DFT results

We ran DFT (r2SCAN) on an O atom (bonded to 4 Ga; to 3 Ga without the defect; 2.31 Å from the defect) at an O vacancy holding one H (charge +1; as H on metal; the missing O was bonded to 3 Ga; nearest metals Ga at 1.8 Å, Ga at 2.0 Å, Ga at 2.3 Å, Ga at 3.1 Å and Ga at 3.2 Å) in amorphous-phase Ga₂O₃ (remark: not checked against measurements; a learned potential made the glass; without the cell's charged background, about 0.2 eV higher per unit of positive charge; with the core hole its sign may differ) and found that its initial-state ΔBE(O 1s) vs. the O mean in the defect-free film is -0.14 eV and its initial-state O 1s core-level binding energy shift relative to the same atom in the defect-free structure is -0.01 eV.
When TaNiP in Pnma (r2SCAN structure, axes b < a < c) is calculated with r2SCAN + Boltzmann transport with a constant mean free path (remark: not checked against measurements), the transverse orbital magnetoresistance ratio averaged over three axes for field times mean free path of 100 T nm is 7.1 %, the transverse orbital magnetoresistance ratio averaged over three axes for field times mean free path of 1000 T nm is 190 %, the longitudinal orbital magnetoresistance Δρ/ρ at Bℓ = 100 T nm, averaged over three axes is 3.9 % and the longitudinal orbital magnetoresistance Δρ/ρ at Bℓ = 1000 T nm, averaged over three axes is 45 %.